Simulation summary

According to r2SCAN+rVV10, Be2AlSbTe2 in Imm2 has a shear modulus of 37 GPa and an E-modulus of 92 GPa.
At the r²SCAN level, Mo7Se8 in P-1 (remark: the magnetic order is undecided) shows a maximum local magnetic moment of 1.80 μB, a spontaneous magnetization of 0.08 T, a magnitude of the spin polarisation P at the Fermi energy of 32 % and an energy change from FM to the most stable non-FM ordering of 0.0 meV per magnetic atom.
At the r2SCAN+rVV10 level, LaYO2(CN2) in P21/c shows an average volume per atom of 14 Å^3/atom.
According to r²SCAN, La2Cu6Ti7TaO24 in R-3 has a mass per unit volume of 6.14 g/cm3, an energy above the convex hull of competing phases of 51 meV/atom, a cohesive energy E_c of 6.16 eV/atom and a N(E_F) of 0.35 per eV per atom.
According to a learned potential, on a structure that the potential relaxed and DFT didn't, LuTe3 in P21 has a MLIP-relaxed volume (no DFT relaxation) of 32.61 Å^3/atom, a MLIP formation energy (MLIP-relaxed structure, no DFT relaxation) of -0.873 eV/atom and a machine-learned force field energy above the hull of competing phases (MLFF-optimised geometry, not optimised by DFT) of 117 meV/atom.
At the r2SCAN+rVV10 level, RhZnSb in Fm-3m shows a bulk modulus B of 101 GPa.
According to an optimally tuned hybrid (PBE-based, with a spin-orbit correction), Cd2ZnBeS4 in I-4 has a calculated optimally tuned hybrid-functional separation between the lowest direct gap and the fundamental gap of 0.00 eV.
According to r²SCAN, KNiP in P4/nmm has a mass per unit volume of 2.73 g/cm3, an energy above the convex hull of competing phases of 16 meV/atom, a cohesive energy E_c of 3.47 eV/atom and a N(E_F) of 0.72 per eV per atom.
At the r²SCAN level, Zr6Ni7Sn6 in C222 shows a mass per unit volume of 7.97 g/cm3, an energy above the convex hull of competing phases of 42 meV/atom, a cohesive energy E_c of 5.21 eV/atom and a N(E_F) of 0.22 per eV per atom.
According to r²SCAN, HgIr2Se4 in Fd-3m has a bulk modulus B of 98 GPa.
According to r²SCAN, the (0001) surface of Ba4As2Br in R-3m has a NH3 adsorption energy ΔE_ads in the molecular state from r2SCAN of -0.59 eV.
At the PBEsol level, Ti8C2N5 in Immm shows a formation enthalpy of -1.6 eV/atom.
At the r2SCAN+U level, KNi2TiO3(AsO4) in R-3 shows a mass per unit volume of 4.21 g/cm3 and an energy above the convex hull of competing phases of 4 meV/atom.
At the r2SCAN+rVV10 level, the (210) surface of Li2RhBi in F-43m shows a surface formation energy of 1.0 J m⁻².
At the r²SCAN level, the (201) surface of Ti2Os4AlSb in P4/mmm shows a surface formation energy of 2.9 J m⁻².
According to HSEsol, chalcopyrite CuGaTe2 in I-42d has a net magnetization of 0.0 μB per atom.